{"compound": "Ta(N(CH3)2)4/Al3Ta(110) (Al-terminated)", "method": "RPBE//rev-vdW-DF2", "remark": "the same calculation in rev-vdW-DF2 missed its lab check", "formation energy relative to Ta(s), CH4(g), NH3(g) and H2(g) [eV]": 9.58}
{"compound": "a-InGaO (In:Ga = 1:1)", "system": "Ga atom (bonded to 4 O; 3.48 Å from the defect) at an O vacancy holding one H (charge -1; as H on metal; the missing O was bonded to 3 In; nearest metals In at 1.7 Å, In at 1.9 Å, In at 2.4 Å, Ga at 3.4 Å and In at 3.4 Å)", "method": "LAK on r2SCAN geometries", "remark": "such values missed their lab check; a learned potential made the glass; metals trap two of the electrons, and in HSE06 such forms are almost never as stable as charge +1", "C_Q(⁷¹Ga) [MHz]": 21.9}
{"compound": "Al", "space_group": "Fm-3m", "system": "freestanding 1-nm-diameter nanowire oriented along the [110] direction, 14 atoms/cell", "method": "r²SCAN", "broken-bond fraction of the ideal bulk-truncated structure (bulk bonds ≤ 3.38 Å) [%]": 25, "ratio of undercoordinated to total atoms N_uc/N_tot for the ideal bulk truncation [%]": 71}
{"compound": "bare ruthenium(0001)", "system": "reaction RuCpEt(CO)2 → C9H9O2Ru* + H* (by C-H scission; RuCpEt(CO)2 = dicarbonyl(cyclopentadienyl)(ethyl)ruthenium), 1.01 nm² supercell", "method": "optB88-vdW//r2SCAN+rVV10", "remark": "not checked against measurements", "reaction energy before product desorption, relative to the separated reactants [eV]": -2.77}